First-principles data

[r2SCAN+rVV10] amorphous HfO₂ with 6.7 OH per 100 Å² of surface, HfCl4 adsorbed on a full inhibitor layer of CF3COOH (bound by CF3COOH + OH* → C2O2F3* + H2O; 4.2 per nm²), less one molecule per cell,, cell footprint 1.19 nm² (remark: one patch of a glass that a learned potential made): shortest distance from the molecule's Hf to an inhibitor's F = 2.64 Å, shortest distance from the molecule's Hf to the surface's O = 2.58 Å, shortest distance from the molecule's Hf to an inhibitor's O = 2.39 Å, height of the precursor's Hf above the undisturbed layer's top heavy atom = -0.8 Å, net Bader charge of the adsorbed molecule = 0.05 e